Simulation summary

Within HSE12, ZrSn₂PtSe₈ in P2/m (P = 1 GPa) is found to have a computed smallest direct gap of 1.152 eV.
Within HSE06, Ruddlesden–Popper Li₂SrNb₂O₇ in I4/mmm (-1% equibiaxial strain in (001)) is found to have a computed smallest direct gap of 3.525 eV, an energy relative to the unstrained cell of 2.719 meV/atom and a mean in-plane stress, positive in tension of -3.599 GPa.
Within DD-PBE0, C₁₆H₂₂Br₆F₂As₂Sn in P1̄ is found to have a computed smallest direct gap of 3.656 eV.
C₄H₇I₂NTe₂ in Cc (+3.6% [001] uniaxial strain) was studied in r²SCAN, where its computed smallest direct gap equals 2.042 eV.
Within evGW0@r2SCAN, C₂H₂N₂O in Pnma (P = 3 GPa) is found to have a computed smallest direct gap of 7.308 eV.
Within vdW-DF2, vacancy-ordered double perovskite Rb₂PtCl₆ in Fm3̄m (+1% biaxial strain parallel to (001), zero out-of-plane strain) is found to have a computed smallest direct gap of 1.390 eV.
Within rev-vdW-DF2, Hf₃SSe₅ in P31m is found to have a computed smallest direct gap of 1.250 eV.
Within HSE06+D3, C₈H₂₆Al₂N₄ in P1̄ (P = 4.5 GPa) is found to have a computed smallest direct gap of 5.322 eV.
Cd4ZnSeTe4 in I-4m2 was studied in r2SCANh, where its computed smallest direct gap equals 1.676 eV.
Si2CP4 in Aea2 (+5.4% shear strain between [010] and [100]) was studied in HSE06, where its computed smallest direct gap equals 1.239 eV, its energy relative to the unstrained cell equals 1.440 meV/atom and its shear stress equals 0.420 GPa.
Within PBEsol, Al₇AsSb₆ in I4̄m2 is found to have a computed smallest direct gap of 0.891 eV.
Within SCAN, Si₂H₇NS in Cc (+0.75% equibiaxial strain in (001)) is found to have a computed smallest direct gap of 3.333 eV.